Calculated properties

According to MACE-MPA-0 (machine-learned potential), Bi₂FeGaO₆ (R3) has a bulk modulus of 97 GPa.
According to PBE+D3(BJ), PbS₄SiZn (R3m) (-0.5% biaxial strain in the (0001) plane) has a density of states within about 0.2 eV of the Fermi level of 0.248 states/eV per atom, an energy relative to the unstrained cell of 0.473 meV/atom and a mean in-plane stress, positive in tension of -0.602 GPa.